r2SCAN predicts that Ir3Sn2Bi (space group P-62m) has a K0 of 166 GPa.
r²SCAN+rVV10 gives Lu₂PtTe₂ (space group #166) a K0 of 32 GPa.
r²SCAN+rVV10 gives beta-HfS₃Sr a K0 of 81 GPa.
r²SCAN+U gives Cu₅O₆Ta (space group #2) a K0 of 118 GPa.